formula; space group; system; method; result
monoclinic Cu3Zr6P8; Pm; -; r2SCAN, harmonic; "min ω_opt(Γ) (r2SCAN, < 0 if imaginary) 74 cm⁻¹; highest q = 0 phonon frequency from the analytic part of the r2SCAN dynamical matrix 387 cm⁻¹; r2SCAN frequency of the softest cell-doubling mode (imaginary shown as negative) 37 cm⁻¹; wavenumber of the largest imaginary mode at the r²SCAN level (written as negative, 0 if absent) 0 cm⁻¹; highest r2SCAN phonon frequency 388 cm⁻¹; avg. phonon freq. (DFT, r2SCAN) 222 cm⁻¹"
cubic WV; Pm-3m; -; r2SCAN, harmonic; "min ω_opt(Γ) (r2SCAN, < 0 if imaginary) 286 cm⁻¹; highest q = 0 phonon frequency from the analytic part of the r2SCAN dynamical matrix 286 cm⁻¹; r2SCAN frequency of the softest cell-doubling mode (imaginary shown as negative) 110 cm⁻¹; wavenumber of the largest imaginary mode at the r²SCAN level (written as negative, 0 if absent) 0 cm⁻¹; highest r2SCAN phonon frequency 331 cm⁻¹; avg. phonon freq. (DFT, r2SCAN) 205 cm⁻¹"
Cu2NS4; C2/m; -; r2SCAN+rVV10, harmonic; "min ω_opt(Γ) (r2SCAN, < 0 if imaginary) 13 cm⁻¹; highest q = 0 phonon frequency from the analytic part of the r2SCAN dynamical matrix 2282 cm⁻¹; r2SCAN frequency of the softest cell-doubling mode (imaginary shown as negative) 3 cm⁻¹; wavenumber of the largest imaginary mode at the r²SCAN level (written as negative, 0 if absent) 0 cm⁻¹; highest r2SCAN phonon frequency 2282 cm⁻¹; avg. phonon freq. (DFT, r2SCAN) 259 cm⁻¹"
tetragonal WY2O6; P42/mnm; -; r2SCAN, harmonic; "min ω_opt(Γ) (r2SCAN, < 0 if imaginary) 71 cm⁻¹; highest q = 0 phonon frequency from the analytic part of the r2SCAN dynamical matrix 842 cm⁻¹; r2SCAN frequency of the softest cell-doubling mode (imaginary shown as negative) 22 cm⁻¹; wavenumber of the largest imaginary mode at the r²SCAN level (written as negative, 0 if absent) 0 cm⁻¹; highest r2SCAN phonon frequency 842 cm⁻¹; avg. phonon freq. (DFT, r2SCAN) 346 cm⁻¹"
rhombohedral Ti2CaSrO6; R3; -; r2SCAN, harmonic; "min ω_opt(Γ) (r2SCAN, < 0 if imaginary) 71 cm⁻¹; highest q = 0 phonon frequency from the analytic part of the r2SCAN dynamical matrix 832 cm⁻¹; r2SCAN frequency of the softest cell-doubling mode (imaginary shown as negative) 80 cm⁻¹; wavenumber of the largest imaginary mode at the r²SCAN level (written as negative, 0 if absent) 0 cm⁻¹; highest r2SCAN phonon frequency 833 cm⁻¹; avg. phonon freq. (DFT, r2SCAN) 338 cm⁻¹"
HfV4O12; P21; -; r2SCAN, harmonic; "min ω_opt(Γ) (r2SCAN, < 0 if imaginary) 45 cm⁻¹; highest q = 0 phonon frequency from the analytic part of the r2SCAN dynamical matrix 1044 cm⁻¹; r2SCAN frequency of the softest cell-doubling mode (imaginary shown as negative) 23 cm⁻¹; wavenumber of the largest imaginary mode at the r²SCAN level (written as negative, 0 if absent) 0 cm⁻¹; highest r2SCAN phonon frequency 1052 cm⁻¹; avg. phonon freq. (DFT, r2SCAN) 406 cm⁻¹"
rhombohedral SnP3; R-3m; element: Sn; r2SCAN+rVV10, harmonic; "min ω_opt(Γ) (r2SCAN, < 0 if imaginary) 75 cm⁻¹; highest q = 0 phonon frequency from the analytic part of the r2SCAN dynamical matrix 406 cm⁻¹; r2SCAN frequency of the softest cell-doubling mode (imaginary shown as negative) 47 cm⁻¹; wavenumber of the largest imaginary mode at the r²SCAN level (written as negative, 0 if absent) 0 cm⁻¹; highest r2SCAN phonon frequency 415 cm⁻¹; avg. phonon freq. (DFT, r2SCAN) 231 cm⁻¹"
trigonal AcO; P-3m1; -; r2SCAN+rVV10, harmonic; "min ω_opt(Γ) (r2SCAN, < 0 if imaginary) 16 cm⁻¹; highest q = 0 phonon frequency from the analytic part of the r2SCAN dynamical matrix 484 cm⁻¹; r2SCAN frequency of the softest cell-doubling mode (imaginary shown as negative) 7 cm⁻¹; wavenumber of the largest imaginary mode at the r²SCAN level (written as negative, 0 if absent) 0 cm⁻¹; highest r2SCAN phonon frequency 500 cm⁻¹; avg. phonon freq. (DFT, r2SCAN) 204 cm⁻¹"
Ba2RhPd; P-3m1; -; r2SCAN, harmonic; "min ω_opt(Γ) (r2SCAN, < 0 if imaginary) -30 cm⁻¹; highest q = 0 phonon frequency from the analytic part of the r2SCAN dynamical matrix 161 cm⁻¹; r2SCAN frequency of the softest cell-doubling mode (imaginary shown as negative) -18 cm⁻¹; wavenumber of the largest imaginary mode at the r²SCAN level (written as negative, 0 if absent) -30 cm⁻¹; highest r2SCAN phonon frequency 162 cm⁻¹"
cubic Ni2Mg; Fd-3m; -; r2SCAN, harmonic; "min ω_opt(Γ) (r2SCAN, < 0 if imaginary) 133 cm⁻¹; highest q = 0 phonon frequency from the analytic part of the r2SCAN dynamical matrix 354 cm⁻¹; r2SCAN frequency of the softest cell-doubling mode (imaginary shown as negative) 94 cm⁻¹; wavenumber of the largest imaginary mode at the r²SCAN level (written as negative, 0 if absent) 0 cm⁻¹; highest r2SCAN phonon frequency 354 cm⁻¹; avg. phonon freq. (DFT, r2SCAN) 208 cm⁻¹"
orthorhombic Pt2NiHf3; Cmcm; -; r2SCAN, harmonic; "min ω_opt(Γ) (r2SCAN, < 0 if imaginary) 76 cm⁻¹; highest q = 0 phonon frequency from the analytic part of the r2SCAN dynamical matrix 201 cm⁻¹; r2SCAN frequency of the softest cell-doubling mode (imaginary shown as negative) 22 cm⁻¹; wavenumber of the largest imaginary mode at the r²SCAN level (written as negative, 0 if absent) 0 cm⁻¹; highest r2SCAN phonon frequency 210 cm⁻¹; avg. phonon freq. (DFT, r2SCAN) 123 cm⁻¹"
Cu24Al7Sn; Fm-3m; -; r2SCAN, harmonic; "min ω_opt(Γ) (r2SCAN, < 0 if imaginary) -23 cm⁻¹; highest q = 0 phonon frequency from the analytic part of the r2SCAN dynamical matrix 312 cm⁻¹; r2SCAN frequency of the softest cell-doubling mode (imaginary shown as negative) -10 cm⁻¹; wavenumber of the largest imaginary mode at the r²SCAN level (written as negative, 0 if absent) -23 cm⁻¹; highest r2SCAN phonon frequency 312 cm⁻¹"
monoclinic Na23Sb7S32; C2; -; r2SCAN, harmonic; "min ω_opt(Γ) (r2SCAN, < 0 if imaginary) 20 cm⁻¹; highest q = 0 phonon frequency from the analytic part of the r2SCAN dynamical matrix 490 cm⁻¹; r2SCAN frequency of the softest cell-doubling mode (imaginary shown as negative) 11 cm⁻¹; highest r2SCAN phonon frequency 490 cm⁻¹"
orthorhombic NbRbTeO6; Imma; -; r2SCAN, harmonic; "min ω_opt(Γ) (r2SCAN, < 0 if imaginary) -92 cm⁻¹; highest q = 0 phonon frequency from the analytic part of the r2SCAN dynamical matrix 905 cm⁻¹; r2SCAN frequency of the softest cell-doubling mode (imaginary shown as negative) -84 cm⁻¹; wavenumber of the largest imaginary mode at the r²SCAN level (written as negative, 0 if absent) -92 cm⁻¹; highest r2SCAN phonon frequency 917 cm⁻¹"